{"formula": "ZrAg₂In", "sg": "P4mm", "xc": "PET-OMAD-S (machine-learned potential)", "elastic constant C44 [GPa]": 58.83, "Poisson's ratio (Hill average)": 0.363, "longitudinal speed of sound in a polycrystal [km/s]": 3.914, "transverse speed of sound in a polycrystal [km/s]": 1.816, "elastic Debye temperature [K]": 228.3}
{"formula": "Mo₄RuAlN₂", "sg": "P6̄m2", "case": "on the lattice of Ti4RuAlN2", "xc": "TM", "calculated band gap [eV]": 0.00}